DFT results

quadruple perovskite CaCu₃Ti₄O₁₂ / r2SCAN / direction-averaged CLTE at room temperature (full QHA with r2SCAN): 11.8 10⁻⁶/K / proportion of the positive part of the thermal expansion coefficient α at room temperature cancelled by phonons with Grüneisen parameter γ < 0, from the r2SCAN functional: 0.00 %
tetragonal Nb₅Ge₃ / r2SCAN / direction-averaged CLTE at room temperature (full QHA with r2SCAN): 7.9 10⁻⁶/K / proportion of the positive part of the thermal expansion coefficient α at room temperature cancelled by phonons with Grüneisen parameter γ < 0, from the r2SCAN functional: 0.00 %